First-principles data

crystal  space group  theory  result
sodium lead rhodium fluoride NaPbRhF6  P42nm  r2SCAN+SOC  valence spin splitting 93 meV; conduction spin splitting 110 meV
calcium nickel antimonide CaNi2Sb2  I4/mmm  r²SCAN  field gradient Vzz (Ca) -0.49 ×10²¹ V/m²; field gradient's asymmetry (Ca) 0.00; quadrupole coupling size (Ca) 0.484 MHz; highest NQR line (Ca) 0.104 MHz; field gradient Vzz (Ni) 0.98 ×10²¹ V/m²; field gradient's asymmetry (Ni) 0.00